First-principles data

1. an extra Ni atom in amorphous Al2SiO5, charge +1, mean over cells: DD-PBE0 on r²SCAN geometries (remark: not checked against measurements; a learned potential made the glass) diffusion barrier for 10 Å of travel starting at the global-minimum site 1.49 eV
2. added Mo atom in a-TeO<sub>2</sub>, defect charge 0, ensemble average over cells: r²SCAN+rVV10 on r²SCAN geometries (remark: not checked against measurements; a learned potential made the glass; a saddle is unconfirmed; a lower path may be missing) diffusion barrier for 10 Å of travel starting at the global-minimum site 4.79 eV
3. added K atom in a-HfO<sub>2</sub>, defect charge +1, ensemble average over cells: r²SCAN+rVV10 on r²SCAN geometries (remark: not checked against measurements; a learned potential made the glass; a lower path may be missing; may be too low, as a lower state was found) diffusion barrier for 10 Å of travel starting at the global-minimum site 4.44 eV
4. single Ag impurity atom in glassy SiO<sub>2</sub> with 1 OH group to 6 Si, defect charge 0, ensemble average over cells: PBEsol on r²SCAN geometries (remark: not checked against measurements; the glass is a bond-switching model; a lower path may be missing) diffusion barrier for 10 Å of travel starting at the global-minimum site 0.70 eV
5. added Y atom in a-HfO<sub>2</sub>, defect charge +3, ensemble average over cells: HSE06 on r²SCAN geometries (remark: not checked against measurements; a learned potential made the glass; a lower path may be missing; the glass settles at the lowest site, which raises the barrier) diffusion barrier for 10 Å of travel starting at the global-minimum site 5.04 eV
6. added Co atom in a-Zr<sub>2</sub>Al<sub>2</sub>O<sub>7</sub>, defect charge +2, ensemble average over cells: DD-PBE0 on r²SCAN geometries (remark: not checked against measurements; a learned potential made the glass) diffusion barrier for 10 Å of travel starting at the global-minimum site 2.64 eV
7. normal-density amorphous SiO<sub>2</sub> prepared by bond switching with a single Ni interstitial, defect charge +1, ensemble average over cells: HSE06 on r²SCAN geometries (remark: not checked against measurements; the glass is a bond-switching model) diffusion barrier for 10 Å of travel starting at the global-minimum site 0.85 eV
8. normal-density amorphous SiO<sub>2</sub> prepared by bond switching with a single Ir interstitial, defect charge 0, ensemble average over cells: r²SCAN+rVV10 on r²SCAN geometries (remark: not checked against measurements; the glass is a bond-switching model) diffusion barrier for 10 Å of travel starting at the global-minimum site 2.22 eV
9. added Mo atom in a-Al<sub>2</sub>SiO<sub>5</sub>, defect charge 0, ensemble average over cells: r²SCAN+rVV10 on r²SCAN geometries (remark: not checked against measurements; a learned potential made the glass; an electronic state is unsure; may be too low, as a lower state was found; a lower path may be missing) diffusion barrier for 10 Å of travel starting at the global-minimum site 2.26 eV
10. an extra Ba atom in amorphous Si2N2O, charge 0, mean over cells: PBEsol on r²SCAN geometries (remark: not checked against measurements; a learned potential made the glass; the guest binds to a flaw of the glass in some cells; a lower path may be missing) diffusion barrier for 10 Å of travel starting at the global-minimum site 5.25 eV
11. added W atom in a-HfAl<sub>2</sub>O<sub>5</sub>, defect charge +4, ensemble average over cells: PBEsol on r²SCAN geometries (remark: not checked against measurements; a learned potential made the glass; a saddle is unconfirmed; a lower path may be missing) diffusion barrier for 10 Å of travel starting at the global-minimum site 6.17 eV
12. added Ga atom in a-Ta<sub>3</sub>N<sub>5</sub>, defect charge +3, ensemble average over cells: DD-PBE0 on r²SCAN geometries (remark: not checked against measurements; a learned potential made the glass; a lower path may be missing) diffusion barrier for 10 Å of travel starting at the global-minimum site 3.36 eV